Calculated properties

According to r2SCAN with HSE06 band edges, Ge<sub>i</sub> in triclinic Lu<sub>2</sub>Ge<sub>2</sub>O<sub>7</sub> (lutetium digermanate) [P-1] (in the growth that favours it most) has a formation energy with Fermi level in mid gap of 2.80 eV.
According to r2SCAN with HSE06 band edges, V<sub>N</sub> in tetragonal SrTiN<sub>2</sub> [P4/nmm] (site 2a at 0.75 0.25 0, in the growth that favours it most) has a formation energy with Fermi level at valence band top (charge +3) of -2.69 eV, a formation energy with Fermi level at valence band top (charge +2) of -2.14 eV, a formation energy with Fermi level at valence band top (charge +1) of -1.15 eV and a formation energy with Fermi level at valence band top (charge 0) of 0.80 eV.